Calculated properties

Crystal; Space group; System; Functional; Remark; Result
AgPd₂Ge; Fm3̄m; using the LiPd₂Ge cell parameters; PBE; -; "average DOS within approximately ±0.2 eV of the Fermi level 0.380 states/eV per atom; average band velocity magnitude at E_F 8.742 10⁵ m/s"
BaSrZrNbO₆; P4mm; +2.4% biaxial strain in (100), no Poisson relaxation; LDA; -; average DOS within approximately ±0.2 eV of the Fermi level 0.241 states/eV per atom
AgCu₂Au; P3m1; under biaxial strain of +2.4% in the (101̄0) plane; PBEsol; -; "average DOS within approximately ±0.2 eV of the Fermi level 0.304 states/eV per atom; average band velocity magnitude at E_F 11.00 10⁵ m/s"
TaNbRu₅Pt; Pmm2; -; PW91; -; average DOS within approximately ±0.2 eV of the Fermi level 0.962 states/eV per atom
V3Ge; Pm-3m; -; PBEsol; -; average DOS within approximately ±0.2 eV of the Fermi level 1.193 states/eV per atom
SrSnSi₂; P4/mmm; P = 0.5 GPa; r2SCAN; doubtful; "average DOS within approximately ±0.2 eV of the Fermi level 0.488 states/eV per atom; average band velocity magnitude at E_F 5.813 10⁵ m/s"
GaBBi2; P3m1; -0.8% biaxial strain in the (0001) plane; PBEsol+D3(BJ); -; average DOS within approximately ±0.2 eV of the Fermi level 0.232 states/eV per atom
AuGaSe₂; P3m1; P = 1 GPa; PBE; -; average DOS within approximately ±0.2 eV of the Fermi level 0.282 states/eV per atom